Crystal	Case	Functional	Remark	Electron affinity [eV]
WRe2S3Se3	ultrathin sheet	GGA-PBEsol	doubtful	4.25
Sb4S3SeTe2	sheet	SCAN	doubtful	4.51
YGe2SbS5	sheet	r²SCAN	doubtful	4.65
Ga4Te2SeS	ultrathin sheet, isotropic in-plane strain of +2.4%	HSE06@PBE	doubtful	3.81
BiSbSeTe2	ultrathin sheet	GGA-PBE	doubtful	4.46
WTeSe	ultrathin sheet	GGA-PBEsol	doubtful	3.20
GaSe	ultrathin sheet, -0.5% uniaxial strain along the shortest lattice vector	PW91	-	4.04
SnO	ultrathin sheet	SCAN	-	3.20